Formula; Case; Functional; Remark; O 1s binding energy shift without final-state effects, relative to the O average in the defect-free film [eV]; Defect-induced initial-state shift in the O 1s binding energy of the same atom [eV]
amorphous Ga-Zn-O with Ga:Zn = 1:1; "O atom (bonded to 2 Ga and 1 Zn; 2.76 Å from the defect) at an O vacancy holding one H (charge +1; as H on metal; the missing O was bonded to 2 Ga and 1 Zn; nearest metals Ga at 1.8 Å, Ga at 2.7 Å, Zn at 3.0 Å, Zn at 3.5 Å and Ga at 3.6 Å)"; r²SCAN; "not checked against measurements; a learned potential made the glass; without the cell's charged background, about 0.2 eV higher per unit of positive charge; with the core hole its sign may differ"; 0.07; -0.13
amorphous Ga-Zn-O with Ga:Zn = 5:1; "O atom (bonded to 3 Ga; 3.26 Å from the defect) at interstitial H (charge +1; as a hydroxyl; nearest metals Ga at 2.4 Å, Zn at 2.5 Å, Ga at 3.0 Å, Ga at 3.1 Å and Ga at 3.2 Å)"; r²SCAN; "not checked against measurements; a learned potential made the glass; without the cell's charged background, about 0.2 eV higher per unit of positive charge; with the core hole its sign may differ"; -0.17; 0.19
amorphous In-Ga-O with In:Ga = 2:1; "O atom (bonded to 1 In and 2 Ga; 3.83 Å from the defect) at interstitial H (charge -1; as a hydroxyl; nearest metals Ga at 2.4 Å, In at 2.5 Å, In at 2.6 Å, In at 2.6 Å and In at 2.9 Å)"; r²SCAN; "not checked against measurements; a learned potential made the glass; it may ionize in a larger cell; metals trap two of the electrons, and in HSE06 such forms are almost never as stable as charge +1; without the cell's charged background, about 0.2 eV higher per unit of positive charge; with the core hole its sign may differ"; 0.40; -0.03
amorphous In-Ga-O with In:Ga = 1:2; "O atom (bonded to 2 In and 2 Ga; 3.16 Å from the defect) at an O vacancy holding one H (charge +1; as H on metal; the missing O was bonded to 3 Ga; nearest metals Ga at 1.6 Å, Ga at 2.8 Å, Ga at 2.9 Å, In at 3.1 Å and Ga at 3.5 Å)"; r²SCAN; "not checked against measurements; a learned potential made the glass; without the cell's charged background, about 0.2 eV higher per unit of positive charge; with the core hole its sign may differ"; 0.22; -0.11